Calculated properties

- the reaction AlI2* → AlI* + I* on Al-terminated NiAl(100): rev-vdW-DF2 aluminum-iodine distance in the activated complex (bond being broken) 2.92 Å, absolute value of the transition-state imaginary frequency, frozen slab 9 cm⁻¹, net QTAIM charge on the adsorbate in the transition state -0.86 e, zero-point energy correction to the forward activation energy 0.01 eV
- AlI2* → AlI* + I* on θ-CuAl2(101) (Al/Cu-terminated): rev-vdW-DF2 aluminum-iodine distance in the activated complex (bond being broken) 3.60 Å, absolute value of the transition-state imaginary frequency, frozen slab 19 cm⁻¹, net QTAIM charge on the adsorbate in the transition state -0.31 e, zero-point energy correction to the forward activation energy -0.01 eV